We ran rev-vdW-DF2 on adsorbed SiH<sub>3</sub>Cl on Mo(321) (remark: some starts fell apart, so it may be short-lived) and found that its d<sub>min</sub>(Si–Mo), adsorbate Si to surface Mo is 2.51 Å, its d<sub>min</sub>(H–Mo), adsorbate H to surface Mo is 1.84 Å, its d<sub>min</sub>(Cl–Mo), adsorbate Cl to surface Mo is 2.59 Å, its d<sub>max</sub>(Si-H) within the adsorbate is 1.75 Å and its silicon–chlorine bond length in the adsorbate is 2.33 Å.